Simulation summary

Cd1 Mg1 Te2 (P4/mmm) (m/n superlattice, m = 1, n = 1) was studied in r2SCAN, where its volume equals 27.4 Å³/atom.